DFT results

| crystal | space group | system | method | remark | result | experiment |
|---|---|---|---|---|---|---|
| TaWMo4CuIr | Pmm2 | +3% biaxial strain in the (010) plane | HISS | doubtful: the average over energy may be far from the value at the Fermi level itself, and can even change the other way | density of states within about 0.2 eV of the Fermi level 0.539 states/eV per atom | - |
| TiRu2Ni | P4/mmm | - | BEEF-vdW | - | bulk modulus 221 GPa | - |
| tetragonal MgLa$_{2}$Zn$_{3}$ | P4/mmm | shear strain of +3% between the [110] and [001] directions | SevenNet-0 (machine-learned potential) | - | energy relative to the unstrained cell 1.016 meV/atom; shear stress 0.439 GPa | - |
| CaLa2SiO6 | R-3 | - | N12 | - | calculated smallest direct gap 3.504 eV | - |
| tetragonal Co$_{3}$Al$_{4}$ | I4/mmm | - | rVV10 | - | calculated band gap 0.00 eV | - |
| monoclinic C$_{4}$H$_{4}$S$_{2}$ | P2$_{1}$ | - | r²SCAN+rVV10 | doubtful | electron effective mass 4.88 m_e | - |
| monoclinic FeSbTe | P2$_{1}$/c | - | HSEsol | - | calculated band gap 0.79 eV | - |
| rhombohedral SnS$_{2}$ | R$\bar{3}$m | - | DFT (LDA) | - | volume 21.9 Å³/atom | - |
| stannite Cu$_{2}$ZnGeSe$_{4}$ | I$\bar{4}$2m | +3% [110] uniaxial strain | DFT-PBEsol | - | energy relative to the unstrained cell 4.364 meV/atom; uniaxial stress, positive in tension 2.189 GPa | - |
| monoclinic ZnAl$_{2}$SnN$_{4}$ | Pm | - | DFT-r2SCAN | - | formation energy -0.78 eV/atom | - |
| orthorhombic La$_{3}$Ag$_{2}$NiGa$_{2}$Sn | Imm2 | - | DFT-r2SCAN | - | density 7.515 g/cm³; mean distance to the nearest neighbour 2.848 Å; lattice constant a 8.411 Å; lattice constant b 13.25 Å; lattice constant c 7.528 Å | - |
| tetragonal SnTe$_{3}$ | P4/nmm | - | PET-OMat-S (machine-learned potential) | - | elastic constant C44 5.20 GPa; Poisson's ratio (Hill average) 0.375 | - |
| tetragonal La$_{2}$Cu$_{2}$Se$_{5}$ | P4$_{2}$/m | - | DFT-PBEsol | - | bulk modulus 63 GPa | - |
| tetragonal Mg$_{4}$SSe$_{2}$Te | I$\bar{4}$2m | - | DFT-PBEsol | - | formation energy -1.15 eV/atom | - |
| Zr3Fe2Au | P4/mmm | - | PET-OMat-S (machine-learned potential) | - | bulk modulus 132 GPa | - |
| Cu6Ga | R-3m | - | BEEF-vdW | - | formation energy -0.03 eV/atom | - |
| hexagonal PtAu$_{5}$ | P$\bar{6}$2m | under uniaxial strain of -3% in the [1$\bar{1}$00] direction, other dimensions fixed | DFT-r2SCAN | doubtful | energy relative to the unstrained cell 13.56 meV/atom | - |
| FePtO3 | R-3 | - | DFT-r2SCAN | not the ground state | density 9.088 g/cm³; mean distance to the nearest neighbour 2.004 Å; lattice constant a 5.226 Å; lattice constant c 13.86 Å; mean distance from the Fe site to its 6 nearest neighbours 2.091 Å | - |
| triclinic CoCu$_{2}$Sb$_{8}$ | P$\bar{1}$ | - | DFT (LDA) | - | calculated band gap 0.00 eV | - |
| orthorhombic Hf$_{5}$C$_{4}$As | Immm | - | MACE-MPA-0 (machine-learned potential) | - | bulk modulus 203 GPa | - |
| monoclinic Mg$_{3}$P$_{2}$ | C2/m | - | SOGGA11 | - | calculated smallest direct gap 1.595 eV | Mg3P2 (Ia-3): band gap 1.6 eV (approximate value) |
| tetragonal MnFePd$_{2}$Ni$_{4}$ | P4/mmm | (001) in-plane biaxial strain of +1% | DFT-PBEsol | - | lattice constant a 3.678 Å; lattice constant c 7.123 Å; density 9.624 g/cm³; mean distance to the nearest neighbour 2.550 Å; shortest distance from Ni to its first shell of neighbours 2.539 Å; longest distance from Ni to its first shell of neighbours 2.601 Å | - |
| monoclinic Sr$_{2}$ZrHfO$_{6}$ | C2/m | - | SevenNet-0 (machine-learned potential) | - | volume 14.1 Å³/atom | - |
| trigonal HfZrTaSe$_{6}$ | P3m1 | - | r²SCAN+D3(BJ) | - | lattice constant a 3.673 Å; lattice constant c 18.59 Å; density 7.067 g/cm³; mean distance to the nearest neighbour 2.647 Å | - |
| monoclinic C$_{34}$H$_{22}$S$_{4}$ | C2/m | at p = 0.5 GPa | HSE06+D3(BJ) | - | calculated band gap 1.18 eV | - |
| trigonal MnRe$_{2}$O$_{8}$ | P$\bar{3}$m1 | (0001) in-plane biaxial strain of +1.5% | PBEsol+SOC | not the ground state | largest spin moment on one atom 4.371 μB; largest orbital moment on one atom, in size 0.016 μB | - |
| orthorhombic Mg$_{2}$TiPN$_{4}$ | Fmm2 | - | MACE-MPA-0 (machine-learned potential) | - | formation energy -0.95 eV/atom | - |
| CsNa2Sb | Fm-3m | - | DFT (LDA) | - | bulk modulus 22 GPa | - |
| rhombohedral Ga$_{2}$AlB$_{2}$N$_{5}$ | R3m | at p = 9 GPa | HSE06+BSE | - | refractive index at 589 nm with excitons 2.288 | - |
| monoclinic Bi$_{2}$AlSbTe$_{6}$ | Pm | - | r²SCAN+rVV10 | - | mean distance from the Al site to its 6 nearest neighbours 2.874 Å | - |
| cubic Cs$_{2}$TaBr$_{6}$ | Fm$\bar{3}$m | - | DFT-r2SCAN | - | Poisson's ratio (Hill average) 0.268; longitudinal speed of sound in a polycrystal 2.068 km/s; transverse speed of sound in a polycrystal 1.165 km/s; elastic Debye temperature 117.5 K | - |
| triclinic K$_{2}$H$_{4}$CoS$_{2}$O$_{10}$ | P$\bar{1}$ | - | HSE12s | - | largest spin moment on one atom 2.788 μB; median energy of the optical transitions 18.91 eV | - |